Calculated properties

Within DD-r2SCAN, a substitutional cadmium impurity at the zirconium site (CdZr) in m-zirconium dioxide (spin-polarized, total moment 2 μB at charge state +2 and 1 μB at charge state +1) (remark: the same atoms are lower as another defect; the host itself traps this carrier about as well) is found to have a (1+/2+) level relative to the valence band maximum of 0.77 eV and a (1+/2+) level's depth below the conduction band minimum of 5.24 eV. The reaction Hf(NMe2)* + 3 F* → Hf vacancy + HfF3(NMe2)(g) at a top Hf atom (originally bonded to 6 F) on amorphous HfOF2 (a-HfOF2) (periodic surface cell, 1.39 nm² in area) was studied in RPBE//r2SCAN+rVV10 (remark: not checked against measurements; one site of one small amorphous model), where its etch product desorption energy equals 0.17 eV. Within r2SCAN+rVV10 on rescaled r2SCAN geometries, phosphorus at an interstitial site (P_i) in palladium (Fm-3m, cubic) (PH3 and H2 partial pressures of 1 bar each, compound formation neglected) (remark: not checked against measurements; run without spin, though r2SCAN would give the crystal moments; beyond the dilute limit, so only a formal value) is found to have a log₁₀ c_eq (dissolved P atoms per host atom, T = 100 °C) of 19.5, a log₁₀ c_eq (dissolved P atoms per host atom, T = 400 °C) of 11.0 and a log₁₀ c_eq (dissolved P atoms per host atom, T = 800 °C) of 7.2. Within RPBE//r2SCAN+rVV10, the reaction O-SiHCl2* + H2O2 → O-SiHCl(OOH)* + HCl (co-reactant's ligand exchange; following O-H* + SiHCl3 → O-SiHCl2* + HCl; the grafted Si is bonded to one O of the surface) on OH-terminated α-cristobalite SiO2(101) with 4.9 OH nm⁻² as single silanols (simulation box cross-sectional area: 1.63 nm2) (remark: r2SCAN+rVV10 missed its lab check on barriers; a higher saddle may lie on the way) is found to have an E_a (from the adsorbed state) of 0.94 eV, a TS energy relative to isolated reactants of 0.79 eV and a reverse barrier height measured from the adsorbed product state of 0.64 eV. The reaction Si-Si + H2 → Si-H + H-Si of one molecule with one Si-Si bond in a-SiOₓ (x = 1.5, Si44O66 model) (2.36 Å bond (chosen for low TS and low product), Si attacked with 2 O and 2 Si neighbours, leaving Si with 2 O and 2 Si neighbours at 100°, 101° and 108° to the bond) was studied in rev-vdW-DF2 on r2SCAN+rVV10 geometries (remark: not checked against measurements; the glass is a bond-switching model), where its ΔE(free molecule + empty glass → pre-reaction complex) equals 0.39 eV. Within HSE06 on r2SCAN geometries, an O atom (bonded to 1 In and 3 Zn; 1.94 Å from the defect) at interstitial H (charge -1; as a hydroxyl; nearest metals Zn at 2.4 Å, Zn at 2.5 Å, Zn at 2.7 Å, Zn at 2.8 Å and In at 2.8 Å) in non-crystalline In-Zn oxide of metal composition In:Zn = 1:5 (remark: such values missed their lab check; a learned potential made the glass; it may ionize in a larger cell; metals trap two of the electrons, and in HSE06 such forms are almost never as stable as charge +1; includes a lasting rearrangement of the glass) is found to have an oxygen-17 quadrupolar coupling C_Q of -1.74 MHz. zirconium-doped GaAs (F-43m) with a dopant concentration of 3.4×10²⁰ atoms/cm³ (1.56% of the gallium replaced) (non-SOC calculation, ordered array of neutral impurities, host at its undoped r2SCAN lattice constants) was studied in r2SCAN (remark: not checked against measurements; dopant states pin the Fermi level, so the carrier count is an estimate), where its E_F − E_C (rigid-band approximation, undoped host at the same electron concentration) equals 0.179 eV and its rigid-band density of states at the Fermi level of the undoped host at the same electron concentration equals 7.7e+19 per eV per cm³. the aqueous-phase Ge–Ge cleavage reaction of GeH2(GeH3)-GeH3 (a cluster model for Ge) with HF (no added explicit waters, c(etchant) = 1 mol dm⁻³, adduct-free direct pathway) was studied in ωB97M-V/SMD//B3LYP-D4 (remark: this method missed its lab check), where its relative electronic energy of the pre-reactive complex (separated reactants set to zero) equals -8.5 kJ/mol, its electronic energy of the transition state relative to the separated reactants (Ge-F forms, Ge-Ge breaks and H transfer) equals 169.8 kJ/mol and its electronic energy of the post-reaction complex with respect to the separated reactants equals -25.9 kJ/mol. Within rev-vdW-DF2, the surface reaction NiCl2* → NiCl* + Cl* on NiAl (110), Al/Ni-terminated, carrying 7.5 Cl per nm² beforehand (slab area 0.94 × 10⁻¹⁴ cm² per cell) (remark: this method missed its lab check on clean surfaces' barriers; an adsorbed state may be short-lived; the saddle has no imaginary mode on a rigid slab; the layer rearranges into a higher form than its reference, and a lower one may exist) is found to have an activation barrier relative to the adsorbed reactant of 0.34 eV. Within HISS, Ti on Si's site near the interface of SiO2 on Si0.75Ge0.25(001) strained to Si (1.3 Å into the amorphous SiO2 from interface 1, at a site bonded to 4 O) (remark: one site in one model; shallow levels aren't counted) is found to have a lowest-energy charge state over the entire Si0.75Ge0.25 bandgap of 0.00 e. Within r2SCAN+rVV10//rev-vdW-DF2, the reaction H2* → 2 H* on Ru(10-15) precovered with 1.8 chd per nm² (1.69 nm² cell, chd: 1,3-cyclohexadiene) (remark: the same calculation in rev-vdW-DF2 missed its lab check on clean surfaces' barriers; the clean surface's cell may differ in width) is found to have a ΔE_a,app (covered − clean), with gas-phase reference states of -0.02 eV. Within LAK on r2SCAN geometries, an In atom (bonded to 6 O; 3.55 Å from the defect) at an O vacancy with one H 2.4 Å away (charge -1; as H on metal; the missing O was bonded to 1 In and 2 Zn; the metals nearest to the vacant site are Zn at 1.5 Å, Zn at 1.6 Å, In at 2.4 Å, Zn at 2.8 Å and Zn at 2.9 Å) in amorphous mixed oxide of indium, gallium and zinc in the atomic proportions 5:1:6 (remark: such values missed their lab check, which had only other elements; a learned potential made the glass; it may ionize in a larger cell; metals trap two of the electrons, and in HSE06 such forms are almost never as stable as charge +1) is found to have a quadrupole coupling constant C_Q of ¹¹⁵In of -124 MHz.